DFT results

1. single Ga atom adsorbed on unsupported monolayer h-BN with an O-substituted B vacancy (3 rim sites occupied by O), where it lands: r2SCAN+rVV10 (remark: this method missed its lab check) out-of-plane distance from the center plane of the sheet 2.35 angstrom
2. amorphous Al2O3 between TaN(001) electrodes with 4.8 more O per nm², Ta atom (bonded to 1 O at 2.02 Å and 5 N at 2.14 to 2.34 Å; bonded to the added O; 4.3 Å into the electrode from the electrode's outer plane) at interstitial O (3.3 Å into the electrode from the electrode's outer plane) in a stack: LAK ΔSCF on r2SCAN geometries (remark: atoms' shifts narrowly missed their lab check; one small model of the interface; the stack has a lower, rebuilt form; includes a wider rearrangement of the stack) ΔBE (Ta 4f, same atom, with defect minus without) 0.09 eV
3. V_O near the interfaces of SiO₂ on the two polar faces of 4H-SiC, 3.1 Å into the amorphous SiO2 from interface 1, the Si face, (0001), of 4H-SiC against SiO2, total charge 0, reaction: Si-Si + H2O → Si-OH + H-Si: RPBE (remark: one path at one site in one model; a route with other bond changes is lower; more than one step, with one saddle converged; not checked against measurements) E_TS − E_IS 3.15 eV, activation energy for the reverse reaction, E_a,r 3.75 eV
4. the aqueous conversion of [In(NO3)(OH)(H2O)4]⁺ (octahedral, singlet, ligand bound by 1 O) to [In(NO3)(OH)(H2O)3]⁺ (octahedral, singlet, ligand bound by 2 O), balanced by liquid water; ligand, in any protonation state: nitrate: LC-ωPBE-D3(BJ)/SMD//B3LYP-D4 with no outer waters (remark: not checked against measurements) change in standard Gibbs free energy at 25 °C 4.1 kJ/mol
5. InGaZnO₄ (amorphous, low density, 4.75 g/cm³), O atom (bonded to 1 In and 2 Zn; 2.79 Å from the defect) at an O vacancy (charge 0; the missing O was bonded to 2 Ga and 1 Zn; nearest metals Ga at 2.1 Å, Ga at 2.4 Å, Zn at 2.6 Å, In at 3.6 Å and In at 3.6 Å): HSE06 on r2SCAN geometries (remark: such values missed their lab check; a learned potential made the glass) ¹⁷O C_Q 5.30 MHz
6. gaseous NbI4, name: niobium tetraiodide: binary-encounter-Bethe (BEB) theory on Hartree-Fock orbitals with an ωB97M-V threshold (remark: not checked against measurements; its ionization threshold is unsure; Hartree-Fock's electronic state may differ from DFT's) total electron-impact ionization cross section Q_ion(8 eV) 0.0844 Å², total electron-impact ionization cross section Q_ion(10 eV) 0.379 Å², total electron-impact ionization cross section Q_ion(12 eV) 2.01 Å², total electron-impact ionization cross section Q_ion(15 eV) 6.85 Å², total electron-impact ionization cross section Q_ion(20 eV) 13.3 Å², total electron-impact ionization cross section Q_ion(30 eV) 20.2 Å²
7. zinc-blende indium(III) arsenide, Pt_In: r2SCAN+rVV10 Bader charge of the Pt atom in charge state +1 -0.33 e, Bader charge of the Pt atom in charge state 0 -0.36 e
8. amorphous multicomponent oxide with In, Ga and Zn cations in a mole ratio of 3:1:2, O atom (bonded to 1 In, 1 Ga and 2 Zn; 3.90 Å from the defect) at an O vacancy holding one H (charge +1; as H on metal; the missing O was bonded to 2 In, 1 Ga and 1 Zn; nearest metals Zn at 1.8 Å, In at 2.0 Å, In at 2.1 Å, Ga at 2.8 Å and Ga at 3.5 Å): DFT (r2SCAN) (remark: such values missed their lab check; a learned potential made the glass) ¹⁷O C_Q -2.48 MHz, quadrupolar asymmetry parameter η_Q 0.16
9. reaction (MeCp)* → cyclo[C(CH2)CHCHCHCH]* + H* on Pt(111): harmonic transition-state theory on r2SCAN+rVV10//rev-vdW-DF2 (remark: the same calculation in rev-vdW-DF2 missed its lab check on barriers) log10 of the forward rate coefficient in s⁻¹ at 200 °C 6.9, log10 of the forward rate coefficient in s⁻¹ at 300 °C 8.0, log10 of the forward rate coefficient in s⁻¹ at 400 °C 8.8, log10 of the site-normalized backward rate constant in s⁻¹ at unit coverages, 300 °C 2.8
10. gas-phase reaction GeMe3(NHMe) → GeHMe3 + HN=CH2: PBE0-D3(BJ) (remark: not checked against measurements) ΔH^‡(298 K), single step 306.9 kJ/mol, ΔS^‡ for one step at 298 K, 1 bar -18 J/(mol K)
11. SiO₂ on Si₀.₇₅Ge₀.₂₅(001) pseudomorphic to Si, Si dangling bond (backed by two Si and one Ge, a centre of the Pb family) near the interface, 0.9 Å into the Si0.75Ge0.25 from interface 1, total charge 0, reaction: Si-H + H2O → Si-OH + H2: RPBE (remark: one path at one site in one model; an end point may not be fully relaxed; the reactants have a lower arrangement; not checked against measurements) E_TS − E_IS 1.26 eV, ΔE = E_final − E_initial -0.47 eV
12. a-Si₃N₄ surface bearing 4.3 NH₂ groups and 4.3 NH groups per nm², reaction N-H* + MoOF4 → N-MoOF3* + HF at a full inhibitor layer of acetylacetone (enol) (bound by Hacac + NH2* → C5H7O2* + NH3; 3.4 per nm²), less one molecule per cell,, 1.16 nm² cell, gas at 10 Pa: transition-state theory on HSE06-D3(BJ)//r2SCAN+rVV10 (remark: not checked against measurements; its edge-sharing tetrahedra may be unusually reactive; one patch of a glass that a learned potential made; the slab has a lower form; with estimated vibrations) k_B T² d ln k/dT for the reaction from the adsorbed state at 400 °C 1.82 eV, log10 k_fwd (k_fwd in s⁻¹, adsorbed reactant) at 400 °C -0.4, log10 of the reaction probability at 400 °C -9.6